DFT results

zinc-blende InP (F-43m), Pd migration by the interstitial mechanism, path: the lowest for long-range travel, charge 0 by r²SCAN → migration barrier 0.58 eV
TiAl3 (I4/mmm), bromine trapped by the aluminum vacancy, the lowest of the inequivalent Al sites, Br next to 4 Ti and 8 Al by PBEsol on rescaled r2SCAN geometries (remark: not checked against measurements) → binding energy of interstitial Br to the vacancy (positive if they attract, without zero-point energy) 5.36 eV, binding energy of interstitial Br to the vacancy (positive if they attract, with zero-point energy from r2SCAN) 5.35 eV
amorphous Ga-Zn oxide (Ga:Zn = 1:2), Zn atom (bonded to 3 O and 1 H; to 4 O without the defect; 1.62 Å from the defect) at interstitial H (charge -1; as H on metal; nearest metals Zn at 1.6 Å, Zn at 1.6 Å, Ga at 3.0 Å, Zn at 3.5 Å and Zn at 3.6 Å) by LAK on r2SCAN geometries (remark: such values missed their lab check; a learned potential made the glass; usually not the lowest form at this charge; includes a lasting rearrangement of the glass) → quadrupole coupling C_Q of ⁶⁷Zn 34.3 MHz
Zn_Se in free-standing monolayer 2H-WSe2 by HSE06 (remark: a lower bound, as the guest's own compounds aren't counted; not checked against measurements) → formation energy when neutral (W-rich, with Zn from hcp Zn) 2.62 eV, formation energy when neutral (Se-rich, with Zn from hcp Zn) 3.59 eV
unsupported 8-cation-layer (101) slab cleaved from ferroelectric o-Hf0.5Zr0.5O2 (Pca21), polar axis c, Hf and Zr in alternate planes, with 1 × (O replaced by 2 Cl) on each face per 37 Å² cell by r2SCAN on r2SCAN+rVV10 geometries (remark: not checked against measurements; includes the effect of the field from its faces' net charge; the bare film is only metastable; it may have no barrier to the lower form; only metastable) → energy change from the bare film (per O replaced by 2 Cl, taking up HCl and giving off H2O, negative if favorable) -2.655 eV
initially bare amorphous HfO2, then modified (O replaced by 2 Cl: 5.0 per nm²), recoil ejection of HfCl3 from the surface, kick along the outward normal to the group HfCl3 as a whole, which has 1 Hf-O and 2 Hf-Cl bonds to the surface and whose Hf lies 1.94 Å below the highest atom, 1.19 nm² cell at 0 K by r2SCAN molecular dynamics (remark: not checked against measurements; may be off, as the trajectory didn't conserve energy well; a learned potential made the glass; the threshold for a recoil of one of its atoms alone could be quite different) → threshold recoil energy (at which the Hf leaves as HfCl4) 2.36 eV
β-Si3N4, Mg at an interstitial site, charge +2 by PBEsol (partly with r2SCAN force constants) + T-matrix (remark: not checked against measurements; the defect's scattering is probably a little low; a charged defect's resonance can depend on the cell's size; this method makes the pure crystal's conductivity far too high; rough, as an atom is too loosely held to be harmonic) → lowest resonant phonon-scattering frequency (sharp or broad, from the scattering phase shifts) 2.9 THz
HfSiO4 (I41/amd), La on Hf's site next to Si on Hf's site, in its lowest form at each charge by r²SCAN (remark: the supercell may bias an open shell's anisotropy; not checked against measurements) → slope of the formation energy with tensile biaxial strain in the (001) plane (charge -2, Fermi level at the valence band top) -424 meV/%, slope of the formation energy with tensile strain under uniaxial stress along [100] (charge -2, Fermi level at the valence band top, minimum over orientations) -203 meV/%, slope of the formation energy with tensile strain under uniaxial stress along [100] (charge -2, Fermi level at the valence band top, maximum over orientations) -200 meV/%
4H-SiC (P63mc), defect pair of substitutional Al on the Si site and substitutional B on the Si site, 4H polytype, charge -1, spin 1/2, on the hexagonal site of Si and the quasi-cubic site of Si, about Cs symmetry, nucleus: C with 4 Si at 1.88 to 1.90 Å, 2.94 Å from the atom with the most spin, mean of 2 alike by HSE06 → isotropic ¹³C hyperfine coupling a 15.1 MHz, axial ¹³C hyperfine coupling b (A∥ = a + 2b) 5.11 MHz, net spin on the atom (in its Voronoi cell) 0.046 electrons, net s spin on the atom (in its PAW sphere) 0.003 electrons, net p spin on the atom (in its PAW sphere) 0.027 electrons
gas-phase abstraction by CH3 from Rh(N,N'-dimethylacetamidinate)(CO)2, giving Rh(CH3NC(CH3)NCH2)(CO)2 + CH4, Me-amd: N,N'-dimethylacetamidinate by r2SCAN-D4//ωB97X-D3(BJ) (remark: the same calculation in ωB97M-V missed its lab check on activation energies) → activation enthalpy at 298 K (from separated reactants, doublet path) 12.7 kJ/mol
GaN (0001) slab carrying 0.75 F per top Ga, reaction Ga* + F* + SiH4(g) → GaH* + SiH3F(g) at a top Ga atom (originally bonded to 3 N and 3 F), 1.40 nm² cell by HSE06-D3(BJ)//r2SCAN+rVV10 (remark: not checked against measurements; the polar slab has an unscreened field) → reaction energy of the ligand's uptake -0.34 eV
reaction Zr(cyclo[C(CH3)CHCCHCH])* → Zr* + cyclo[C(CH3)CHCCHCH]* on Al-terminated D023-ZrAl3(110) by harmonic transition-state theory on optB88-vdW//rev-vdW-DF2 (remark: the same calculation in rev-vdW-DF2 missed its lab check on barriers) → log10 of the forward rate constant in s⁻¹ (200 °C) -10.8, log10 of the forward rate constant in s⁻¹ (300 °C) -6.6, log10 of the forward rate constant in s⁻¹ (400 °C) -3.6, log10 of the backward rate constant in s⁻¹ (300 °C, per site at unit coverages) 6.5